Simulation summary

Task: estimate the PBEsol on r2SCAN+rVV10 geometries result for a freestanding anatase (I41/amd) TiO2 (001) slab with 6 cation layers (2×2 cell, with 3 × (O replaced by NH) on each face per 57 Å² cell) (remark: not checked against measurements).
Answer: surface energy (mean of both faces, relative to the crystal and free NH3 and H2O at 0 K) 1.73 J m⁻² and reaction energy ΔE per replacement of O with NH on the pristine film, consuming NH3 and releasing H2O (negative if favourable) 0.751 eV

Task: estimate the DFT-r2SCAN result for an O atom (bonded to 1 In, 1 Ga and 1 Zn; 1.76 Å from the defect) at interstitial H (charge +1; as a hydroxyl; nearest metals Zn at 2.3 Å, Ga at 2.5 Å, Zn at 2.6 Å, Ga at 2.7 Å and Zn at 3.4 Å) in a-InGaZnO4 (remark: not checked against measurements; a learned potential made the glass; without the cell's charged background, about 0.2 eV higher per unit of positive charge; with the core hole its sign may differ).
Answer: initial-state contribution to the O 1s binding energy shift from the average over O atoms in the defect-free film 0.18 eV and defect-induced initial-state shift in the O 1s binding energy of the same atom 0.53 eV

Task: estimate the r2SCAN with a full core hole result for the mean spectrum of 32 random O atoms in amorphous In-Ga-Zn oxide (In:Ga:Zn = 5:1:3) (defect-free, 1 eV broadening, energy scale calibrated to ZnO's measured peak) (remark: such values missed their lab check; a learned potential made the glass).
Answer: E_onset (O K-edge, σ = 0.25 Mb) 531.68 eV, spectral centroid Ec of the oxygen K-edge absorption in the range 528 to 548 eV 538.39 eV, 1st peak energy in O K-XANES (of 2 peaks) 533.8 eV and O K-edge XAS peak position (peak 2 of 2) 537.2 eV

Task: estimate the r2SCAN+rVV10 with PBEsol's Born charges and ε∞ result for a coherent, periodic multilayer of rock-salt-type SrO and BaO with layers parallel to (111) (1 and 1 cation planes in turn, stress-free, space group R-3m, pseudocubic axes a ≤ b ≤ c, single domain at 0 K and fixed strain) (remark: not checked against measurements).
Answer: smallest eigenvalue of the static dielectric tensor 27.2, middle eigenvalue of the static dielectric tensor 28.4 and largest principal zero-frequency dielectric constant 28.4

Task: estimate the DFT-r2SCAN result for interstitial Al in beta-Si3N4 (P63/m) (remark: the guest may have taken a host atom's site).
Answer: nearest-neighbour distance dNN of Al (neighbour: N), charge 0 1.76 Å and nearest-neighbour distance dNN of Al (neighbour: N), charge -1 1.78 Å

Q: What does DFT-r2SCAN give for an In atom (with a share of the trapped electrons; neighbours O at 2.14, 2.20, 2.27 and 2.35 Å; nearest metal Zn at 2.58 Å; 3.4 Å from the defect) at an O vacancy holding one H (charge -1; as H on metal; the missing O was bonded to 1 In, 1 Ga and 1 Zn; nearest metals Ga at 2.1 Å, Zn at 2.3 Å, Zn at 3.1 Å, In at 3.4 Å and Zn at 3.5 Å) in amorphous In-Ga-Zn-O (In:Ga:Zn = 1:3:6) (remark: not checked against measurements; a learned potential made the glass; it may ionize in a larger cell; metals trap two of the electrons, and in HSE06 such forms are almost never as stable as charge +1; without the cell's charged background, about 0.2 eV higher per unit of positive charge; with the core hole its sign may differ)?
A: The initial-state contribution to the In 1s binding energy shift from the average over In atoms in the defect-free film is -0.21 eV and the defect-induced initial-state shift in the In 1s binding energy of the same atom is -0.12 eV.

Task: estimate the LAK on r2SCAN geometries result for a Zn atom (neighbours O at 1.97, 2.02 and 2.07 Å; H at 1.61 Å; nearest metal Zn at 2.90 Å; 1.61 Å from the defect) at interstitial H (charge -1; as H on metal; nearest metals Zn at 1.6 Å, Zn at 1.9 Å, In at 2.9 Å, Zn at 3.0 Å and Zn at 3.0 Å) in amorphous oxide of In and Zn in the atomic ratio 1:3 (remark: such values missed their lab check; a learned potential made the glass; usually not the lowest form at this charge).
Answer: nuclear quadrupole coupling constant C_Q of ⁶⁷Zn -15.7 MHz and EFG asymmetry parameter η 0.42

Task: estimate the transition-state theory on rev-vdW-DF2//r2SCAN+rVV10 result for MoCl5 adsorbed on a full inhibitor layer of aniline (bound by aniline + OH* → C6H6N* + H2O; 4.2 per nm²), less one molecule per cell, on Cu2O(100) surface bearing 5.6 bridging OH groups per nm², representing the native oxide of copper (1.43 nm² cell, gas at 10 Pa) (remark: not checked against measurements; the adsorbed precursor is ionized, so this holds only at about one per cell; with estimated vibrations).
Answer: log10(equilibrium coverage) of the molecularly adsorbed species at 400 °C, as a fraction of sites and with reactions neglected -2.7

Q: What does r2SCAN ΔSCF give for an O atom (neighbours Ga at 1.84 Å (which has 4 O), Zn at 1.96 Å (4 O), In at 2.04 Å (4 O); 2.72 Å from the defect) at an O vacancy (charge +2; the missing O was bonded to 2 In and 1 Zn; nearest metals In at 2.3 Å, In at 2.6 Å, Zn at 2.8 Å, Ga at 2.9 Å and Ga at 3.4 Å) in amorphous In-Ga-Zn-O (In:Ga:Zn = 3:2:1) (remark: not checked against measurements; a learned potential made the glass; without the cell's charged background, about 0.2 eV higher per unit of positive charge)?
A: The XPS chemical shift ΔEb of the O 1s level relative to its mean in the defect-free film is 0.23 eV.

Q: What does optB88-vdW//rev-vdW-DF2 give for the reaction TiCpCl3* + H* → TiCpCl2* + HCl* on Si-terminated C54-TiSi2(111) (remark: this method puts whole depositions too far uphill)?
A: The surface reaction energy ΔE, each adsorbate in its own cell is 0.85 eV.

Q: What does optB88-vdW//rev-vdW-DF2 give for *CH2COH → *CHCOH + *H over Rh(111) (remark: not checked against measurements)?
A: The surface reaction energy ΔE, each adsorbate in its own cell is -0.30 eV.

Q: What does DFT-r2SCAN give for wurtzite Al0.67Sc0.33N with hafnium substituted on 6.25% of cation sites and a compensating cation-vacancy concentration of 2.08% of cation sites (stress-free, one quasi-random Al28Sc16Hf3N48 cell)?
A: The c-axis longitudinal acoustic velocity with piezoelectric stiffening is 7.90 km s⁻¹.

Q: What does DFT-PBEsol give for Gd-substituted AlN in the layered hexagonal phase, kept flat, with Gd at 16.7% cation-site occupancy (clamped to the wurtzite phase's (0001) plane at +1% biaxial strain, one quasi-random Al40Gd8N48 cell) (remark: not checked against measurements)?
A: The energy referenced to the wurtzite film is 325.5 meV per formula unit.

Task: estimate the HSE06-D3(BJ)//r2SCAN+rVV10 result for the reaction H* + H* → H2(g) (recombinative desorption) at an adatom and the nearest rest atom (Ge-H and Ge-H) on otherwise clean Si(111)-2×2 with adatoms (1.54 nm² cell) (remark: not checked against measurements; includes a rearrangement after desorption).
Answer: E_des (product) -0.20 eV

Q: What does r2SCAN+rVV10 give for an unsupported (110) thin film of fluorite-structured CeO2 (Fm-3m) with 8 cation layers (in-plane lattice relaxed, with areas as cut, bare) (remark: not checked against measurements)?
A: The surface energy (mean of both faces) is 1.39 J m⁻², the energy relative to the bulk cubic (fluorite, Fm-3m) phase is 452.2 meV per cation and the absolute electrostatic potential energy difference between the vacuum regions on either side of the slab is 0.00 eV.

Task: estimate the DFT-PBEsol result for Si segregated to the Σ3 (112)[1-10] coherent twin STGB in body-centred cubic Mo (1.37 solute atoms per nm²) (remark: the same calculation in r2SCAN missed its lab check).
Answer: strongest-binding-site segregation energy, relative to the most stable site in bulk Mo (negative if bound) -0.15 eV